Simulation summary

Mn2SeTe in P-4m2; DFT-PBE (remark: not the ground state); bulk modulus 45 GPa
Pt2IrIn in P4/mmm; MACE-MPA-0 (machine-learned potential); bulk modulus 207 GPa
Cs2SBrF6 in Fm-3m; PET-MAD-S 1.6 (machine-learned potential); bulk modulus 17 GPa
TiTaAl₆ in Cmmm, orthorhombic; EAM (force field); bulk modulus 96 GPa